{"formula": "Ti3SiO", "sg": "Cmcm", "xc": "DFT (r2SCAN)", "formation energy [eV/atom]": -1.60}
{"formula": "Ba4ZrV3O12", "sg": "C2", "xc": "r2SCAN+U", "formation energy [eV/atom]": -3.09}
{"formula": "Na2AuSb2", "sg": "C2/m", "xc": "r2SCAN+rVV10", "formation energy [eV/atom]": -0.40}
{"formula": "KSrCu2F8", "sg": "I-4", "xc": "DFT (r2SCAN)", "formation energy [eV/atom]": -2.54}
{"formula": "La3NiPd", "sg": "P2_1/m", "xc": "DFT (r2SCAN)", "formation energy [eV/atom]": -0.43}
{"formula": "Sr7La", "sg": "Fm-3m", "xc": "DFT (r2SCAN)", "formation energy [eV/atom]": 0.06}
{"formula": "TaNbO4", "sg": "I4_1md", "xc": "DFT (r2SCAN)", "formation energy [eV/atom]": -2.80}
{"formula": "Ni8As2P", "sg": "C2/m", "xc": "DFT (r2SCAN)", "formation energy [eV/atom]": -0.26}
{"formula": "CaAuZn5", "sg": "Pnma", "xc": "DFT (r2SCAN)", "formation energy [eV/atom]": -0.34}
{"formula": "La2Pt2Ga", "sg": "C2/c", "xc": "DFT (r2SCAN)", "formation energy [eV/atom]": -1.12}
{"formula": "La4Ag3Ga", "sg": "P4/mmm", "xc": "DFT (r2SCAN)", "formation energy [eV/atom]": -0.36}
{"formula": "C7H5FO3", "sg": "P2_1/c", "xc": "r2SCAN+rVV10", "formation energy [eV/atom]": -0.54}
{"formula": "C4H16N2O10", "sg": "P-1", "xc": "r2SCAN+rVV10", "formation energy [eV/atom]": -0.61}
{"formula": "Li3TlCl6", "sg": "R3", "xc": "DFT (r2SCAN)", "formation energy [eV/atom]": -1.58}
{"formula": "ErAgSn", "sg": "P6_3mc", "xc": "DFT (r2SCAN)", "formation energy [eV/atom]": -0.64}
{"formula": "Yb2NpO6", "sg": "P4_2/mnm", "xc": "r2SCAN+U", "formation energy [eV/atom]": -3.31}
{"formula": "C12H8Cl2FeN4", "sg": "P2_1/c", "xc": "r2SCAN+rVV10", "formation energy [eV/atom]": -0.05}
{"formula": "Rb2Na2TeS", "sg": "P4mm", "xc": "r2SCAN+rVV10", "formation energy [eV/atom]": -1.23}
{"formula": "YCo4Ga", "sg": "F-43m", "xc": "DFT (r2SCAN)", "formation energy [eV/atom]": -0.10}
{"formula": "Rb2PuTe3", "sg": "C2/m", "xc": "r2SCAN+rVV10", "formation energy [eV/atom]": -1.25}
{"formula": "Nb15Mo", "sg": "Cmmm", "xc": "DFT (r2SCAN)", "formation energy [eV/atom]": -0.01}
{"formula": "VCrP", "sg": "P-62m", "xc": "DFT (r2SCAN)", "formation energy [eV/atom]": -0.64}
{"formula": "Zr2ZnIn", "sg": "P4/mmm", "xc": "DFT (r2SCAN)", "formation energy [eV/atom]": -0.35}
{"formula": "K3VO4", "sg": "I-42m", "xc": "DFT (r2SCAN)", "formation energy [eV/atom]": -2.30}
{"formula": "MgZrCoIr", "sg": "F-43m", "xc": "DFT (r2SCAN)", "formation energy [eV/atom]": -0.51}
{"formula": "Ba6SbI3Br2", "sg": "C2/m", "xc": "r2SCAN+rVV10", "formation energy [eV/atom]": -1.71}
{"formula": "Rh2InSi", "sg": "Cmcm", "xc": "DFT (r2SCAN)", "formation energy [eV/atom]": -0.66}
{"formula": "KGdCuO3", "sg": "C2/m", "xc": "r2SCAN+U", "formation energy [eV/atom]": -2.28}
{"formula": "Ca2MgIr2", "sg": "Immm", "xc": "DFT (r2SCAN)", "formation energy [eV/atom]": -0.43}
{"formula": "TlMnFe2Br8", "sg": "Cm", "xc": "r2SCAN+U+rVV10", "formation energy [eV/atom]": -0.84}
{"formula": "Sr2ZnIn", "sg": "P4/mmm", "xc": "DFT (r2SCAN)", "formation energy [eV/atom]": -0.35}
{"formula": "Cs3CeHo2Te6", "sg": "C2/m", "xc": "r2SCAN+rVV10", "formation energy [eV/atom]": -1.66}